First-principles data

Task: estimate the DFT-PBEsol result for Ga4BiTi7N4 (P-6m2) (pair arrangement: intermediate).
Answer: electronic DOS in a window of about ±0.4 eV centered on the Fermi energy 0.509 states/eV per atom and pair interaction energy E_int (negative values indicate attraction) -0.347 eV